DFT results

Pb3SnTe4 in #65
functional: GGA-PBEsol
remark: doubtful: the gap is so narrow that the bands may be inverted
harmonic average of the effective mass of holes over crystal directions: 0.058 m_0

AlB3N4 in #25, external pressure of 4.5 GPa
functional: vdW-DF-C09
remark: doubtful
harmonic average of the effective mass of holes over crystal directions: 1.182 m_0

NaLaSn2O6 in Fm-3m
functional: r²SCAN
remark: doubtful
harmonic average of the effective mass of holes over crystal directions: 1.195 m_0

ordered In0.25Al0.5Ga0.25P0.25As0.75 in #6, (001) biaxial strain, ε = +1%
functional: MS2
remark: doubtful
harmonic average of the effective mass of holes over crystal directions: 0.217 m_0

Rb2KAsF6 in Fm-3m
functional: DFT-LDA
harmonic average of the effective mass of holes over crystal directions: 1.868 m_0

ordered Ba0.5Sr0.5TiO3 in #123, external pressure of 6 GPa
functional: PBEsol+U
remark: doubtful
harmonic average of the effective mass of holes over crystal directions: 1.087 m_0

In2GaYN4 in Pm, at 1.5 GPa
functional: optB88-vdW
harmonic average of the effective mass of holes over crystal directions: 2.041 m_0

Sr2ZrSnO6 in #123
functional: GGA-PBEsol
remark: doubtful
harmonic average of the effective mass of holes over crystal directions: 1.325 m_0

ordered Hg0.375Zn0.625S in #6, uniaxial ε_[010] = +3%, ε⊥ = 0
functional: GGA-PBE
harmonic average of the effective mass of holes over crystal directions: 0.337 m_0

ordered MoSe1.25S0.75 in #8, ε_[010] = -0.5%, uniaxial
functional: GFN1-xTB (tight binding)
harmonic average of the effective mass of holes over crystal directions: 1.280 m_0
strain energy: 0.184 meV atom⁻¹
uniaxial stress (+ tensile, − compressive): -0.623 GPa

LuAl3N4 in #156
functional: GGA-PBEsol
harmonic average of the effective mass of holes over crystal directions: 0.946 m_0

Sb2Te3 in #62
functional: PBE+D3
harmonic average of the effective mass of holes over crystal directions: 0.974 m_0
experimental value: Sb2Te3 (R-3m): hole mass = 0.34 m_e (lower valence band, pocket principal axis m2)

K2PdCl4 in #123
functional: GGA-PBEsol
remark: doubtful
harmonic average of the effective mass of holes over crystal directions: 2.649 m_0

Rb5SeCl3 in #189
functional: DFT-LDA
remark: doubtful
harmonic average of the effective mass of holes over crystal directions: 1.526 m_0

InGaAl2O6 in Cm, +0.75% shear strain between [001] and [010]
functional: GGA-PBEsol
harmonic average of the effective mass of holes over crystal directions: 4.163 m_0
strain energy: 0.063 meV atom⁻¹
tangential stress: 0.249 GPa

RbGaSiO4 in #173
functional: DFT-LDA
remark: doubtful
harmonic average of the effective mass of holes over crystal directions: 2.545 m_0

rhombohedral LaAlO3 in R-3c, +3% biaxial strain in the (11-20) plane
functional: DFT-LDA
harmonic average of the effective mass of holes over crystal directions: 1.318 m_0
strain energy: 22.35 meV atom⁻¹
mean biaxial stress (tension positive): 11.56 GPa

cubic SrTiO3 in #221
functional: DFT-LDA
remark: doubtful
harmonic average of the effective mass of holes over crystal directions: 1.095 m_0

ScBN2 in #156
functional: r²SCAN
harmonic average of the effective mass of holes over crystal directions: 0.688 m_0

Ca2YTaF12 in C222
functional: BLYP
remark: doubtful
harmonic average of the effective mass of holes over crystal directions: 5.091 m_0

ZrSi3C4 in #156
functional: GGA-PBEsol
harmonic average of the effective mass of holes over crystal directions: 2.048 m_0

Sr2BiNbO6 in #25, external pressure of 4 GPa
functional: GGA-PBEsol
remark: doubtful
harmonic average of the effective mass of holes over crystal directions: 1.212 m_0

CaCO3 in Pnma, +1.6% biaxial strain in the (001) plane
functional: DFT-LDA
remark: doubtful
harmonic average of the effective mass of holes over crystal directions: 2.593 m_0

YInSi2O7 in C2, -3% uniaxial strain along [001], other dimensions held
functional: GGA-PBE
harmonic average of the effective mass of holes over crystal directions: 2.250 m_0
strain energy: 7.562 meV atom⁻¹
uniaxial stress (+ tensile, − compressive): -5.939 GPa

AlSiGeTaO8 in I-4m2, +1% biaxial strain in the (001) plane
functional: DFT-LDA
remark: doubtful
harmonic average of the effective mass of holes over crystal directions: 1.413 m_0

Zr4O7S in Pmm2
functional: GGA-PBEsol
harmonic average of the effective mass of holes over crystal directions: 1.146 m_0

ordered K0.5Li0.5CuTe in #164
functional: WC
harmonic average of the effective mass of holes over crystal directions: 0.249 m_0

ordered AlP0.25Sb0.75 in #38, in the unit cell of Ga4PSb3
functional: PBEsol+D3
remark: doubtful: the gap is so narrow that the bands may be inverted
harmonic average of the effective mass of holes over crystal directions: 0.174 m_0

ordered AlSb0.5As0.5 in #31
functional: DFT-LDA
harmonic average of the effective mass of holes over crystal directions: 0.328 m_0

SrCaAsI in #25
functional: PBEsol+D3(BJ)
harmonic average of the effective mass of holes over crystal directions: 0.846 m_0

ordered In0.5GaAl0.5O3 in #146, (0001) biaxial strain, ε∥ = -4.5%, ε⊥ = 0
functional: DFT-LDA
remark: doubtful
harmonic average of the effective mass of holes over crystal directions: 2.124 m_0

defect stannite ZnIn2Se4 in I-42m
functional: GLLB-SC
harmonic average of the effective mass of holes over crystal directions: 0.330 m_0